We ran r²SCAN on Y2Ru2In3 (C2/m, monoclinic) and found that its resistivity × MFP, worst axis is 25.7 ×10⁻¹⁶ Ω m².
We ran r²SCAN on RhAu2Zn5 (I4/mmm) and found that its resistivity × MFP, worst axis is 18.0 ×10⁻¹⁶ Ω m².
When Sc6Ge2SbTe3 (C2/m, monoclinic) is calculated with r²SCAN, the resistivity × MFP, worst axis is 43.5 ×10⁻¹⁶ Ω m².
We ran r²SCAN on Zr4InC2Sb (P-6m2) and found that its resistivity × MFP, worst axis is 53.8 ×10⁻¹⁶ Ω m².
When NiPdGe2 (Pmc2_1, orthorhombic) is calculated with r²SCAN, the resistivity × MFP, worst axis is 20.8 ×10⁻¹⁶ Ω m².
When Y2NiIr4P3 (P-4m2, tetragonal) is calculated with r²SCAN, the resistivity × MFP, worst axis is 121 ×10⁻¹⁶ Ω m².
When Y3Cu3Zn8 (Immm) is calculated with r²SCAN, the resistivity × MFP, worst axis is 21.0 ×10⁻¹⁶ Ω m².
We ran r²SCAN on Sr8MgCu2 (C2/m, monoclinic) and found that its resistivity × MFP, worst axis is 45.1 ×10⁻¹⁶ Ω m².